cobalt nickel zinc carbide (CoNi11Zn4C2) in Fmmm / SevenNet-0 (machine-learned potential) / aggregate shear-wave velocity V_S 2.593 km/s / Θ_D (elastic) 390.6 K
Ba3Zn2NiO6 in C2 / PET-OMat-S+D3(BJ) (machine-learned potential) / aggregate shear-wave velocity V_S 2.342 km/s / Θ_D (elastic) 304.1 K
barium vanadium nickel phosphide (BaVNiP2) in I-4m2 / PBEsol / aggregate shear-wave velocity V_S 2.939 km/s / Θ_D (elastic) 366.8 K
ScYAsTe in Cm / MACE-MPA-0 (machine-learned potential) / aggregate shear-wave velocity V_S 2.750 km/s / Θ_D (elastic) 310.3 K
KLi2Sb in Pmmn / LDA / aggregate shear-wave velocity V_S 2.196 km/s / Θ_D (elastic) 246.6 K
Sn2SiGe3Se12 in P1 / PET-MAD-S 1.6+D3(BJ) (machine-learned potential) / aggregate shear-wave velocity V_S 1.729 km/s / Θ_D (elastic) 188.9 K
NiCuAg5Zn in Pmmm / MACE-MPA-0 (machine-learned potential) / aggregate shear-wave velocity V_S 1.763 km/s / Θ_D (elastic) 234.8 K
ZnMg5GeO8 in Immm / MACE-MPA-0 (machine-learned potential) / aggregate shear-wave velocity V_S 4.512 km/s / Θ_D (elastic) 684.2 K
Ca2Ni6CuAg3 intermetallic in Imm2 / PET-OMat-S (machine-learned potential) / aggregate shear-wave velocity V_S 2.652 km/s / Θ_D (elastic) 351.1 K
Mg6SeS5 in Pm / PET-OMAD-S+D3(BJ) (machine-learned potential) / aggregate shear-wave velocity V_S 2.498 km/s / Θ_D (elastic) 297.9 K
potassium rubidium tin iodide (KRbSnI6) in Pc / MACE-MPA-0 (machine-learned potential) / aggregate shear-wave velocity V_S 0.724 km/s / Θ_D (elastic) 68.11 K
CdCrO6I in P312 / PBEsol (remark: not the ground state) / aggregate shear-wave velocity V_S 2.955 km/s / Θ_D (elastic) 429.2 K
NiCdRbCsF6 in F-43m / MACE-MPA-0 (machine-learned potential) (remark: not the ground state) / aggregate shear-wave velocity V_S 2.487 km/s / Θ_D (elastic) 322.0 K
W3Si5Ge in C2 / PBEsol / aggregate shear-wave velocity V_S 3.778 km/s / Θ_D (elastic) 521.9 K
Ba5SrSO5 in Cm / SevenNet-0 (machine-learned potential) / aggregate shear-wave velocity V_S 2.175 km/s / Θ_D (elastic) 253.0 K
MnFeCo4Ni4 intermetallic in Pmm2 / MEAM (force field) / aggregate shear-wave velocity V_S 3.059 km/s / Θ_D (elastic) 455.5 K
GaInSSe in Pmn2_1 / PBEsol / aggregate shear-wave velocity V_S 2.071 km/s / Θ_D (elastic) 240.7 K
AlFeNi2C in P4/mmm / PBEsol / aggregate shear-wave velocity V_S 3.755 km/s / Θ_D (elastic) 575.0 K
Y4Pt4GaSn5 intermetallic in P1 / PET-MAD-S 1.6 (machine-learned potential) / aggregate shear-wave velocity V_S 2.005 km/s / Θ_D (elastic) 239.4 K
barium strontium gold oxide (BaSr2Au3O6) in C2/m / MACE-MPA-0 (machine-learned potential) / aggregate shear-wave velocity V_S 1.577 km/s / Θ_D (elastic) 189.9 K
ScMn2Al5 in I4/mmm / PBEsol / aggregate shear-wave velocity V_S 4.644 km/s / Θ_D (elastic) 620.6 K
LaY2Ga3N6 in C2 / PET-OMAD-S (machine-learned potential) / aggregate shear-wave velocity V_S 2.859 km/s / Θ_D (elastic) 395.8 K
Ag6Na4RbCsP4 in P2/m / PET-OMat-S (machine-learned potential) / aggregate shear-wave velocity V_S 1.400 km/s / Θ_D (elastic) 160.1 K
Hf2TiGa2 in P4/mbm / PBEsol / aggregate shear-wave velocity V_S 2.856 km/s / Θ_D (elastic) 360.4 K